Simulation summary

[r2SCAN+rVV10] SrCaCuAl (R3m): field gradient Vzz (Al) = 2.54 ×10²¹ V/m², field gradient's asymmetry (Al) = 0.00, quadrupole coupling size (Al) = 9.00 MHz, highest NQR line (Al) = 2.70 MHz
[DFT-r2SCAN] Pd15AuSn4 (P4/mmm): field gradient Vzz (Au) = 2.36 ×10²¹ V/m², field gradient's asymmetry (Au) = 0.00, quadrupole coupling size (Au) = 31.2 MHz, highest NQR line (Au) = 15.6 MHz
[DFT-r2SCAN] Y5Ir2In (I4/mcm): field gradient Vzz (Ir) = -15.0 ×10²¹ V/m², field gradient's asymmetry (Ir) = 0.21, quadrupole coupling size (Ir) = 295 MHz, highest NQR line (Ir) = 149 MHz
[DFT-r2SCAN] TiAgAu2 (P4/mmm): field gradient Vzz (Au) = -3.89 ×10²¹ V/m², field gradient's asymmetry (Au) = 0.00, quadrupole coupling size (Au) = 51.4 MHz, highest NQR line (Au) = 25.7 MHz
[DFT-r2SCAN] Fe2CoAuN (P4/mmm): field gradient Vzz (Au) = -3.48 ×10²¹ V/m², field gradient's asymmetry (Au) = 0.00, quadrupole coupling size (Au) = 46.1 MHz, highest NQR line (Au) = 23.0 MHz, field gradient Vzz (N) = 0.27 ×10²¹ V/m²
[DFT-r2SCAN] NaLiHg2F6 (R-3): field gradient Vzz (Hg) = 28.9 ×10²¹ V/m², field gradient's asymmetry (Hg) = 0.00, quadrupole coupling size (Hg) = 270 MHz, highest NQR line (Hg) = 135 MHz
[DFT-r2SCAN] V2Pd6Pt (C2/m): field gradient Vzz (Pt) = -13.8 ×10²¹ V/m², field gradient's asymmetry (Pt) = 0.16
[DFT-r2SCAN] Ca2Pt3Cu (P63/mmc): field gradient Vzz (Pt) = -29.6 ×10²¹ V/m², field gradient's asymmetry (Pt) = 0.16
[DFT-r2SCAN] Ta4NiIr (I422): field gradient Vzz (Ir) = -3.99 ×10²¹ V/m², field gradient's asymmetry (Ir) = 0.00, quadrupole coupling size (Ir) = 78.8 MHz, highest NQR line (Ir) = 39.4 MHz
[DFT-r2SCAN] BaAuAlSn2 (I4mm): field gradient Vzz (Au) = -10.2 ×10²¹ V/m², field gradient's asymmetry (Au) = 0.00
[DFT-r2SCAN] Sc2MgIr4In (P4/mmm): field gradient Vzz (Ir) = 1.77 ×10²¹ V/m², field gradient's asymmetry (Ir) = 0.35, quadrupole coupling size (Ir) = 34.9 MHz, highest NQR line (Ir) = 17.8 MHz
[DFT-r2SCAN] MgPt2Cu (P4/mmm): field gradient Vzz (Pt) = 13.9 ×10²¹ V/m², field gradient's asymmetry (Pt) = 0.80
[DFT-r2SCAN] Ac3AgHg2 (Cmmm): field gradient Vzz (Hg) = 1.06 ×10²¹ V/m², field gradient's asymmetry (Hg) = 0.38, quadrupole coupling size (Hg) = 9.88 MHz, highest NQR line (Hg) = 5.06 MHz
[DFT-r2SCAN] Y2Mg3Au2 (C2/m): field gradient Vzz (Au) = -12.9 ×10²¹ V/m², field gradient's asymmetry (Au) = 0.46, quadrupole coupling size (Au) = 170 MHz, highest NQR line (Au) = 88.2 MHz
[DFT-r2SCAN] NbCoPt2 (Pmmn): field gradient Vzz (Pt) = 4.48 ×10²¹ V/m², field gradient's asymmetry (Pt) = 0.63
[r2SCAN+rVV10] Rb7AuO2I2 (Imm2): field gradient Vzz (Au) = -1.60 ×10²¹ V/m², field gradient's asymmetry (Au) = 0.88, quadrupole coupling size (Au) = 21.2 MHz, highest NQR line (Au) = 11.9 MHz